Task: estimate the r2SCAN+rVV10 on r2SCAN geometries result for an extra Tl atom in OSG (SiCOH) in which one quarter of the bridges are CH$_{2}$ (charge 0, mean over cells' lowest sites) (remark: not checked against measurements; the glass is a bond-switching model).
Answer: solution energy relative to bulk Tl 1.61 eV and formation energy with μ_Tl set to the energy of an isolated Tl atom -0.74 eV